DFT results

crystal & space group & system & theory & mean density of states in a window of roughly ±0.2 eV centred on E$_{F}$ [states/eV per atom] \\
\hline
TiTa(100) surface & Cmmm & 9.3 Å film & DFT-PBEsol & 1.748 \\